Within DD-r2SCAN, W on Hf's site in monoclinic HfO2 in P21/c (net spin 0 μB at charge +2 and 1 μB at charge +1) (remark: such values missed their lab check) is found to have a structural relaxation energy of the q = +2 state from the atomic positions of the q = +1 state of 0.94 eV, a Huang–Rhys factor S for relaxation in charge state +2 from the geometry of charge state +1 of 17, a ħΩ (charge +2, +2/+1 configuration coordinate) of 47 meV, a structural relaxation energy of the q = +1 state from the atomic positions of the q = +2 state of 0.98 eV, a Huang–Rhys factor S for relaxation in charge state +1 from the geometry of charge state +2 of 18 and a ħΩ (charge +1, +2/+1 configuration coordinate) of 47 meV.